DFT results

GGA-PBEsol gives monoclinic LaScTa2O8 (space group No. 8) (+1% biaxial strain in the (001) plane) an E(ε) − E(0) of 1.815 meV atom⁻¹ and an average in-plane stress (σ_xx + σ_yy)/2 (tensile > 0) of 2.370 GPa.

GGA-PBE gives In2PAs (space group P-4m2) (at 4 GPa) (remark: without LO-TO splitting) an ω_max(Γ) of 310 1/cm.